We ran LDA on La,Al-codoped polar orthorhombic (Pca2_1) HfO2 with La on 3.12% and Al on 3.12% of the cation sites and compensating vacancies on 1.56% of the O sites (fully relaxed, one Hf30LaAlO63 special quasirandom structure (SQS), single-domain, x_1 along the long axis and x_3 along P, with P referenced to fluorite) (remark: not checked against measurements) and found that its piezoelectric tensor element e33 is -1.75 C m⁻², its piezoelectric tensor element e31 is -1.22 C m⁻², its piezoelectric tensor element e32 is -1.53 C m⁻², its piezoelectric tensor element e15 is -0.17 C m⁻² and its piezoelectric tensor element e24 is 0.52 C m⁻².
We ran r²SCAN+rVV10 on wurtzite AlN doped with 16.7% Gd on the cation sites ((0001) film, biaxial strain ε = -3%, one Al40Gd8N48 quasirandom cell, no domain walls) (remark: not checked against measurements) and found that its piezoelectric tensor element e33 is 1.00 C m⁻², its piezoelectric tensor element e31 is -0.77 C m⁻², its piezoelectric tensor element e15 is -0.66 C m⁻² and its effective e31 of a clamped film is -1.11 C m⁻².
We ran GGA-PBEsol on calcium- and silicon-codoped wurtzite GaN, with 4.17% and 4.17% of cation sites occupied, respectively (zero stress, one Ga44Ca2Si2N48 special quasirandom structure (SQS), single-domain) (remark: not checked against measurements) and found that its piezoelectric tensor element e33 is 0.78 C m⁻², its piezoelectric tensor element e31 is -0.42 C m⁻², its piezoelectric tensor element e15 is -0.31 C m⁻² and its effective e31 of a clamped film is -0.64 C m⁻².
When the polar Pca2₁ phase of ZrO2 with 3.12 cat.% Sr and compensating vacancies on 1.56% of O sites (single-domain (001) epitaxial film at 0% in-plane biaxial strain, single Zr31SrO63 SQS, 1 ∥ long axis, 3 ∥ polarization defined relative to the fluorite phase) is calculated with LDA (remark: not checked against measurements), the piezoelectric tensor element e33 is -1.75 C m⁻², the piezoelectric tensor element e31 is -1.00 C m⁻², the piezoelectric tensor element e32 is -1.81 C m⁻², the piezoelectric tensor element e15 is -0.15 C m⁻² and the piezoelectric tensor element e24 is 0.71 C m⁻².
We ran r²SCAN+rVV10 on the polar Pca2₁ phase of HfO2 with 18.8 cat.% In and compensating vacancies on 4.69% of O sites (fully relaxed, one Hf26In6O61 special quasirandom structure (SQS), single-domain, x_1 along the long axis and x_3 along P, with P referenced to fluorite) (remark: not checked against measurements; functionals disagree widely) and found that its piezoelectric tensor element e33 is 0.21 C m⁻².
When polar orthorhombic (Pca21) ZrO2 with Lu on 3.12% of the cation sites and Ta on 3.12% of the cation sites (stress-free, one quasi-random Zr30LuTaO64 cell, single domain, axis 1 the long one and 3 along the polarization as counted from fluorite) is calculated with r²SCAN (remark: not checked against measurements), the piezoelectric tensor element e33 is -1.49 C m⁻², the piezoelectric tensor element e31 is -2.05 C m⁻², the piezoelectric tensor element e32 is -1.88 C m⁻², the piezoelectric tensor element e15 is -0.32 C m⁻² and the piezoelectric tensor element e24 is 0.74 C m⁻².
We ran HSE on wurtzite Ga0.75Sc0.25N with Lu on 2.08% of the cation sites (stress-free, one quasi-random Ga35Sc12LuN48 cell, single domain) (remark: not checked against measurements) and found that its piezoelectric tensor element e33 is 1.51 C m⁻², its piezoelectric tensor element e31 is -0.50 C m⁻², its piezoelectric tensor element e15 is -0.26 C m⁻² and its effective e31 of a clamped film is -1.17 C m⁻².
When wurtzite AlN doped with 16.7% Sc on the cation sites ((0001) film, biaxial strain ε = -1%, one Al40Sc8N48 quasirandom cell, no domain walls) is calculated with GGA-PBEsol (remark: not checked against measurements), the piezoelectric tensor element e33 is 1.79 C m⁻², the piezoelectric tensor element e31 is -0.75 C m⁻², the piezoelectric tensor element e15 is -0.38 C m⁻² and the effective e31 of a clamped film is -1.53 C m⁻².
We ran r²SCAN+rVV10 on polar orthorhombic (Pca21) Hf0.5Zr0.5O2 with Gd on 18.8% of the cation sites and compensating vacancies on 4.69% of the O sites (stress-free, one quasi-random Hf13Zr13Gd6O61 cell, single domain, axis 1 the long one and 3 along the polarization as counted from fluorite) (remark: not checked against measurements; the polar phase is strongly distorted; a more distorted form of the stress-free polar phase is lower) and found that its piezoelectric tensor element e33 is -0.41 C m⁻², its piezoelectric tensor element e31 is 0.65 C m⁻², its piezoelectric tensor element e32 is -0.38 C m⁻², its piezoelectric tensor element e15 is 0.12 C m⁻² and its piezoelectric tensor element e24 is 0.60 C m⁻².
We ran LDA on magnesium- and hafnium-codoped wurtzite AlN, with 12.5% and 12.5% of cation sites occupied, respectively (zero stress, one Al36Mg6Hf6N48 special quasirandom structure (SQS), single-domain) (remark: not checked against measurements) and found that its piezoelectric tensor element e33 is 2.67 C m⁻², its piezoelectric tensor element e31 is -0.81 C m⁻², its piezoelectric tensor element e15 is -0.30 C m⁻² and its effective e31 of a clamped film is -2.29 C m⁻².
We ran r²SCAN on oxygen-deficient ferroelectric o-phase Hf0.5Zr0.5O2 (Pca2_1), uncompensated, O-site vacancy fraction 1.56% (fully relaxed, one Hf16Zr16O63 special quasirandom structure (SQS), single-domain, x_1 along the long axis and x_3 along P, with P referenced to fluorite) (remark: not checked against measurements) and found that its piezoelectric tensor element e33 is -1.53 C m⁻², its piezoelectric tensor element e31 is -1.75 C m⁻², its piezoelectric tensor element e32 is -1.62 C m⁻², its piezoelectric tensor element e15 is -0.27 C m⁻² and its piezoelectric tensor element e24 is 0.68 C m⁻².
When wurtzite AlN with Ca on 8.33% of the cation sites and Sn on 8.33% of the cation sites (stress-free, one quasi-random Al40Ca4Sn4N48 cell, single domain) is calculated with GGA-PBEsol (remark: not checked against measurements), the piezoelectric tensor element e33 is 1.57 C m⁻², the piezoelectric tensor element e31 is -0.65 C m⁻², the piezoelectric tensor element e15 is -0.40 C m⁻² and the effective e31 of a clamped film is -1.23 C m⁻².
We ran LDA on polar orthorhombic (Pca21) ZrO2 with La on 6.25% of the cation sites and compensating vacancies on 1.56% of the O sites, with the dopants filling adjacent cation planes in turn, normal to the polar phase's b axis (fully relaxed Zr30La2O63 supercell, single-domain, x_1 along the long axis and x_3 along P, with P referenced to fluorite) (remark: not checked against measurements) and found that its piezoelectric tensor element e33 is -2.08 C m⁻², its piezoelectric tensor element e31 is -1.23 C m⁻², its piezoelectric tensor element e32 is -1.48 C m⁻², its piezoelectric tensor element e15 is -0.25 C m⁻² and its piezoelectric tensor element e24 is 0.80 C m⁻².
When the polar Pca2₁ phase of ZrO2 with 6.25 cat.% Sc and compensating vacancies on 1.56% of O sites (single-domain (111) epitaxial film at 0% in-plane biaxial strain, single Zr30Sc2O63 SQS, 1 ∥ long axis, 3 ∥ polarization defined relative to the fluorite phase) is calculated with r²SCAN+rVV10 (remark: not checked against measurements), the piezoelectric tensor element e33 is -1.35 C m⁻², the piezoelectric tensor element e31 is -1.34 C m⁻², the piezoelectric tensor element e32 is -1.72 C m⁻², the piezoelectric tensor element e15 is -0.20 C m⁻² and the piezoelectric tensor element e24 is 0.72 C m⁻².
We ran LDA on oxygen-deficient ferroelectric o-phase Hf0.5Zr0.5O2 (Pca2_1), uncompensated, O-site vacancy fraction 1.56% (single-domain (111) epitaxial film at -2% in-plane biaxial strain, single Hf16Zr16O63 SQS, 1 ∥ long axis, 3 ∥ polarization defined relative to the fluorite phase) (remark: not checked against measurements) and found that its piezoelectric tensor element e33 is -2.36 C m⁻², its piezoelectric tensor element e31 is -1.00 C m⁻², its piezoelectric tensor element e32 is -1.67 C m⁻², its piezoelectric tensor element e15 is -0.12 C m⁻² and its piezoelectric tensor element e24 is 0.77 C m⁻².
We ran r²SCAN+rVV10 on the polar Pca2₁ phase of HfO2 with 3.12 cat.% Mg and compensating vacancies on 1.56% of O sites (single-domain (111) epitaxial film at -1% in-plane biaxial strain, single Hf31MgO63 SQS, 1 ∥ long axis, 3 ∥ polarization defined relative to the fluorite phase) (remark: not checked against measurements) and found that its piezoelectric tensor element e33 is -1.40 C m⁻², its piezoelectric tensor element e31 is -1.25 C m⁻², its piezoelectric tensor element e32 is -1.40 C m⁻², its piezoelectric tensor element e15 is -0.19 C m⁻² and its piezoelectric tensor element e24 is 0.62 C m⁻².
When ZrO2 in the polar orthorhombic Pca2_1 phase ((111) thin film under -1% epitaxial strain, equal biaxial, single-domain, Cartesian 1 along the longest lattice vector, 3 along +P with fluorite as the zero of polarization) is calculated with r²SCAN (remark: not checked against measurements), the piezoelectric tensor element e33 is -1.66 C m⁻², the piezoelectric tensor element e31 is -1.65 C m⁻², the piezoelectric tensor element e32 is -1.93 C m⁻², the piezoelectric tensor element e15 is -0.25 C m⁻² and the piezoelectric tensor element e24 is 0.75 C m⁻².
When Ca-substituted wurtzite AlN, 12.5% on cation sites, with 4.17% of N sites vacant to compensate (zero stress, one Al42Ca6N46 special quasirandom structure (SQS), single-domain) is calculated with HSE (remark: not checked against measurements), the piezoelectric tensor element e33 is 1.68 C m⁻², the piezoelectric tensor element e31 is -0.62 C m⁻², the piezoelectric tensor element e15 is -0.42 C m⁻² and the effective e31 of a clamped film is -1.24 C m⁻².
We ran GGA-PBEsol on calcium- and hafnium-codoped wurtzite Al0.67Sc0.33N, with 2.08% and 2.08% of cation sites occupied, respectively (zero stress, one Al30Sc16HfCaN48 special quasirandom structure (SQS), single-domain) (remark: not checked against measurements) and found that its piezoelectric tensor element e33 is 2.77 C m⁻², its piezoelectric tensor element e31 is -0.75 C m⁻², its piezoelectric tensor element e15 is -0.25 C m⁻² and its effective e31 of a clamped film is -2.84 C m⁻².
When wurtzite AlN with Zn on 8.33% of the cation sites and Sn on 8.33% of the cation sites (stress-free, one quasi-random Al40Zn4Sn4N48 cell, single domain) is calculated with LDA (remark: not checked against measurements), the piezoelectric tensor element e33 is 1.68 C m⁻², the piezoelectric tensor element e31 is -0.69 C m⁻², the piezoelectric tensor element e15 is -0.40 C m⁻² and the effective e31 of a clamped film is -1.23 C m⁻².
When the polar Pca2₁ phase of ZrO2 with 6.25 cat.% Cd and compensating vacancies on 3.12% of O sites (fully relaxed, one Zr30Cd2O62 special quasirandom structure (SQS), single-domain, x_1 along the long axis and x_3 along P, with P referenced to fluorite) is calculated with LDA (remark: not checked against measurements), the piezoelectric tensor element e33 is -1.41 C m⁻², the piezoelectric tensor element e31 is -0.66 C m⁻², the piezoelectric tensor element e32 is -1.58 C m⁻², the piezoelectric tensor element e15 is -0.03 C m⁻² and the piezoelectric tensor element e24 is 0.66 C m⁻².
We ran r²SCAN+rVV10 on wurtzite GaN with Sr on 4.17% of the cation sites and Ti on 4.17% of the cation sites (stress-free, one quasi-random Ga44Sr2Ti2N48 cell, single domain) (remark: not checked against measurements) and found that its piezoelectric tensor element e33 is 0.84 C m⁻², its piezoelectric tensor element e31 is -0.40 C m⁻², its piezoelectric tensor element e15 is -0.31 C m⁻² and its effective e31 of a clamped film is -0.65 C m⁻².
When w-ZnO (stress-free, single domain) is calculated with r²SCAN, the piezoelectric tensor element e33 is 1.26 C m⁻², the piezoelectric tensor element e31 is -0.64 C m⁻², the piezoelectric tensor element e15 is -0.50 C m⁻² and the effective e31 of a clamped film is -1.29 C m⁻².
We ran r²SCAN+rVV10 on wurtzite GaN with Sc on 33.3% of the cation sites, with the dopants filling whole columns along c (stress-free, Ga32Sc16N48 cell, single domain) (remark: not checked against measurements) and found that its piezoelectric tensor element e33 is 1.59 C m⁻², its piezoelectric tensor element e31 is -0.52 C m⁻², its piezoelectric tensor element e15 is -0.28 C m⁻² and its effective e31 of a clamped film is -1.29 C m⁻².